HSE06+D3 gives C2F4 (space group P2_1/c, no. 14) (at p = 4 GPa) a unit cell dimension a of 4.244 Å, a lattice constant b of 5.674 Å, a c lattice constant of 5.964 Å, a mass per unit volume of 2.631 g/cc, a nearest-neighbor distance averaged over all atoms of 1.313 Å and a shortest C nearest-neighbour distance of 1.311 Å.

PBEsol predicts that La4BiSbSe2 (space group P2/m, no. 10) has a unit cell dimension a of 7.639 Å, a lattice constant b of 4.444 Å, a c lattice constant of 7.700 Å, a mass per unit volume of 7.044 g/cc, a nearest-neighbor distance averaged over all atoms of 3.096 Å and an angle between the a and c axes of the conventional cell of 109.7 degrees.

PBEsol gives VMoF6 (space group I4/mmm) a unit cell dimension a of 5.608 Å, a c lattice constant of 7.929 Å, a mass per unit volume of 3.475 g/cc and a nearest-neighbor distance averaged over all atoms of 1.972 Å.

PBEsol predicts that PdPtBi2O8 (space group P2/m, no. 10) has a unit cell dimension a of 4.765 Å, a lattice constant b of 6.669 Å, a c lattice constant of 4.844 Å, a mass per unit volume of 9.143 g/cc, a nearest-neighbor distance averaged over all atoms of 2.027 Å and an angle between the a and c axes of the conventional cell of 90.63 degrees.